BaYPdSe3 (Pnma, No. 62) by r2SCAN+rVV10 => electronic DOS at the Fermi energy 0.20 per eV per atom
Ca3Ac2Sb3O14 (C2/m) by DFT (r2SCAN) => electronic DOS at the Fermi energy 0.23 per eV per atom
BaAu3In4 (P4/mmm, No. 123) by DFT (r2SCAN) => electronic DOS at the Fermi energy 0.38 per eV per atom
Sr2ZnP (Amm2, No. 38) by r2SCAN+rVV10 => electronic DOS at the Fermi energy 0.32 per eV per atom